Computed values

compound & space group & functional & remark & m$_h$* (harmonic average over directions) [m_0] \\
\hline
monoclinic C$_2$H$_6$Zn & P2$_1$/c, No. 14 & rVV10 & doubtful & 2.075 \\
tetragonal LiAg$_2$PSe$_4$ & I$\bar{4}$, No. 82 & r2SCAN meta-GGA & - & 0.887 \\
trigonal SrHfTeO$_6$ & P312, No. 149 & DFT (PBEsol) & doubtful & 5.303 \\
monoclinic Ga$_2$Ti$_2$O$_7$ & C2/m, No. 12 & DFT-LDA & - & 1.759 \\